Sr₂Mg₆Al (space group C2/m) was studied in DFT-r2SCAN, where its Sr-4d N(EF) per eV per Sr atom equals 0.70 and its Al-3p N(EF) per eV per Al atom equals 0.44.

Ca₂Pt₄Ge₃ (space group Cmce) was studied in DFT-r2SCAN, where its reflectance at 450 nm equals 42 %, its reflectance at 550 nm equals 53 %, its reflectance at 633 nm equals 59 % and its reflectance at 650 nm equals 60 %.

The 237Np Mössbauer effect in NpMn₂ (space group Fd3̄m) was studied in DFT-r2SCAN, where its isomer shift at Np nuclei (NpAl₂ standard) equals -23 mm/s and its quadrupole coupling eQV_zz at the Np site equals 0.00 mm/s.

Tl₃Ba₂USe₆ (space group C2/m) was studied in r²SCAN+rVV10, where its me* equals 4.70 m₀.

Within r²SCAN+rVV10, Rb₂ZnGeSe₄ (space group I4̄2m) is found to have a density-of-states mass of conduction electrons of 0.54 m₀, an effective conduction band density of states (300 K) of 1e+19 cm⁻³, an energy separation between the two lowest conduction bands of 1.86 eV, a hole effective mass of 1.0 m₀, an effective hole mass for density of states calculations of 2.4 m₀ and a valence band effective density of states Nv at room temperature of 9.4e+19 cm⁻³.

Within DFT-r2SCAN, Sr2IrPdN (space group P4/mmm) is found to have a plasma energy ħω_p of 4.33 eV, a square root of the mean-square Fermi velocity of 7.19 ×10⁵ m/s, a ρ0 × λ of 20.2 ×10⁻¹⁶ Ω m², an ωp,min of 1.42 eV, a largest principal plasma frequency of 7.22 eV and a product of bulk resistivity and mean free path (ρ0λ) along the optimal axis of 7.59 ×10⁻¹⁶ Ω m².

Within r²SCAN+U, sodium dineptunate (space group P2₁/c) is found to have an average Bader volume of Na of 9.0 Å^3, an average Bader volume of Np of 14.4 Å^3 and an average Bader volume of O of 15.9 Å^3.

Within DFT-r2SCAN, Ca₂Ni₄ZnSb₃ (space group P4̄m2) is found to have a ρλ along the worst axis of 23.6 ×10⁻¹⁶ Ω m².

RhSi3As2 (space group P1) was studied in r²SCAN shifted to the HSE06 gap, where its long-wavelength limit of the optical refractive index n∞ equals 4.10, its high-frequency dielectric constant equals 16.8, its n(589 nm) equals 4.61, its long-wavelength birefringence equals 0.257, its 589 nm birefringence equals 0.577 and its direct absorption edge (α = 1 μm⁻¹) equals 1.36 eV.

Within r²SCAN+rVV10, Na₄MnPu₃Se₈ (space group R3̄m) is found to have a site-resolved magnetic moment (Mn) of 4.48 μB and a site-resolved magnetic moment (Pu) of 4.62 μB.

W3Te4Se2 (space group P3m1) was studied in r²SCAN+rVV10, where its ab-plane effective electron mass equals 0.31 m₀.

Pd₈Au₂As (space group P4/mmm) was studied in DFT-r2SCAN, where its minimum palladium–arsenic bond distance d_min equals 2.48 Å, its minimum palladium–gold bond distance d_min equals 2.80 Å and its first-neighbor distance r(Pd–Pd) equals 2.82 Å.

LaVF5 (space group C2/c) was studied in r²SCAN+U, where its elastic modulus c44 equals 23.6 GPa, its elastic modulus c55 equals 58.2 GPa, its elastic modulus c66 equals 11.2 GPa, its elastic modulus c15 equals 61.8 GPa, its elastic modulus c25 equals -22.9 GPa and its elastic modulus c35 equals -22.6 GPa.

AgScSnS₃ (space group Pnma) was studied in DFT-r2SCAN, where its me*[001] equals 0.87 m₀, its electron effective mass me* along the b direction equals 1.0 m₀ and its electron effective mass along a equals 1.4 m₀.

Within DFT-r2SCAN, ZrNi₅P₂ (space group Immm) is found to have an E_form of -0.68 eV per atom.

CsPuSeS (space group R3m) was studied in r²SCAN+rVV10, where its magnetic polarization J equals 0.46 T.